DFT results

## amorphous InGaZnO4, Ga atom (bonded to 4 O at 1.83 to 1.93 Å), defect-free, quenched sample 8
r²SCAN with semicore states results
remark: such values missed their lab check; a learned potential made the glass
⁷¹Ga quadrupole coupling constant (C_Q): 23.9 MHz